{"compound": "plasma-free ALD of Mo metal on Mo(110) by successive pulses of MoBr4, O2 and CH3OH", "system": "doses: 10 Pa for 2 s then 100 Pa for 10 s then 100 Pa for 10 s, with 5 s purges", "method": "a mean-field microkinetic model on optB88-vdW//rev-vdW-DF2 (worse than guessing on published processes)", "remark": "this model missed its lab check; saturation is unsure, as dense layers rebuild the surface; no growth of Mo, with solid MoO2 favoured; that may be false, as this functional puts deposition too far uphill", "net Mo deposition per ALD cycle at 100 °C [atoms/nm²]": 0.00, "net Mo deposition per ALD cycle at 200 °C [atoms/nm²]": 0.00, "net Mo deposition per ALD cycle at 300 °C [atoms/nm²]": 0.00, "net Mo deposition per ALD cycle at 400 °C [atoms/nm²]": 0.00}